Simulation summary

crystal; symmetry; case; theory; remark; total magnetic moment per cell [μ_B]; highest spin moment of any atom [μ_B]
Ba3In2O5F2; I4/mmm, #139; Cd incorporated on the In sublattice, 1-in-4 replacement; PBEsol; doubtful; 0.249; 0.033
MgCdZn4O6; P1, #1; Mn incorporated on the Zn sublattice (site 4 of 4), 1-in-8 replacement; PBEsol; -; 4.938; 3.794
ordered Al1.5Ga0.5O3; R3, #146; Hg incorporated on the Ga sublattice, 1-in-4 replacement; PBE; -; 0.998; 0.162
AuSbV2O7; C2, #5; Ti incorporated on the vanadium sublattice, with 16.7% titanium; PBEsol; doubtful: the moment doesn't fit the electron count, so bands are partly filled on this k-mesh; 0.769; 0.073
Rb2Ca2AsSb; P4mm; Ba substituting for Rb (next to 4 As, 4 Ca, 4 Rb and 2 Sb), under +1.5% of biaxial strain in the (001) plane, 1 in 8; PBEsol; doubtful; 0.460; 0.037
H4FeMnO4; P2/m, #10; Cu incorporated on the Mn sublattice, 1-in-4 replacement; rVV10; not the ground state; 32; 4.177
α-CaAlF5; -; Ge incorporated on the Al sublattice, 1-in-4 replacement; PBE+D3(BJ); -; 1; 0.857
SrAu2O4; I4_1/a, #88; Rb incorporated on the Sr sublattice, 1-in-4 replacement; PBEsol; -; 0.999; 0.064
SnGeSe4; I-4; Ga substituting for Sn, under +1.5% of biaxial strain in the (001) plane, 1 in 5; PBEsol; doubtful: the moment doesn't fit the electron count, so bands are partly filled on this k-mesh; 0.859; 0.066
Li2PNO6; R32; Pt substituting for Li, 25% Pt; r²SCAN; -; 1.08; 0.955
cubic perovskite KMgF3; -; neutral vacancy on the F sublattice, 40 atoms/cell; PBE; -; 1; 0.020
Mg5CdO6; C2/m, #12; neutral vacancy on the Mg sublattice (site 2 of 3), 36 atoms/cell; LAK; -; 2; 0.205